copper on the Ni sublattice at the Σ3 (112)[1-10] symmetric tilt grain boundary in NiAl with the CsCl structure, with 1.24 solute atoms per square nanometre / DFT (PBEsol) (remark: not checked against measurements) / segregation energy from the same sort of site in bulk NiAl (negative if bound) (most stable site): -0.14 eV